HISS predicts that MnPd2Co3 (C2/m) has a density of electronic states g(E) within roughly 0.2 eV on either side of the Fermi level of 0.216 states/eV per atom, a spin polarization near EF of -4.65 % and a max. atomic spin moment ms of 4.397 μB.

r2SCAN predicts that La3RuSn (Pm-3m) (at 4 GPa) has a density of electronic states g(E) within roughly 0.2 eV on either side of the Fermi level of 0.494 states/eV per atom.

PBEsol gives V5Mn4Cu (P4/mmm) a computed energy gap of 0.00 eV.

optPBE-vdW gives Sn2TiS6 (P-31m) a lowest optical-branch frequency at the BZ center (negative for an imaginary mode) of -85.82 1/cm.